Q: What does DFT-PBEsol give for Y$_2$PdSn intermetallic (#38)?
A: The lowest ω$_{opt}$(Γ) (< 0 if imaginary) is 77.69 cm^-1, the electron-phonon coupling constant λ is 0.353 and the electron mean free path at 300 K is 3.968 nm.

Q: What does PET-OMat-S (machine-learned potential) give for In$_3$Se$_2$S$_2$ (#12) ((001) in-plane biaxial strain of -1.5%)?
A: The lowest ω$_{opt}$(Γ) (< 0 if imaginary) is 49.99 cm^-1.

Task: estimate the r2SCAN+D3(BJ) result for ScYO3 (P21/m).
Answer: lowest ω$_{opt}$(Γ) (< 0 if imaginary) -142.4 cm^-1, average electronic part of the relative permittivity 3.994 and zero-frequency electronic refractive index (directional average) 1.998

Q: What does DFT-r2SCAN give for Tl2CdPbBr6 (R3)?
A: The lowest ω$_{opt}$(Γ) (< 0 if imaginary) is 29.52 cm^-1, the average electronic part of the relative permittivity is 4.340, the zero-frequency electronic refractive index (directional average) is 2.083 and the optical anisotropy Δn (n$_e$ − n$_o$) is -0.050.